Aurivillius-phase Bi$_2$W$_2$O$_9$ (Pbcn) was studied in r²SCAN+rVV10, where its ΔH$_f$ equals -2.04 eV/atom.
Within r²SCAN, V$_3$B$_2$ (P4/mbm) (nonmagnetic calculation) is found to have a crystallographic density D$_x$ of 5.93 g/cm3, a cohesive energy (E$_{coh}$) of 6.08 eV/atom and a density of states at the Fermi level of 0.31 per eV per atom. Experimentally, V3B2 (tetragonal, P4/mbm) has a density of 5.75 g/cm³ (theoretical (X-ray) density).
Cu2ZnSnTe3Se (P1) was studied in the study of doping limits (r²SCAN+rVV10, against HSE06's band edges), where its p-type Fermi-level pinning energy above the valence-band maximum equals -0.16 eV and its n-type doping limit (E$_{CBM}$ − E$_F$) equals 0.201 eV.
Within r²SCAN+U, BaNiTeO6 (P312) is found to have a crystallographic density D$_x$ of 5.40 g/cm3 and a signed distance to the hull of all other phases (positive above) of 14 meV per atom.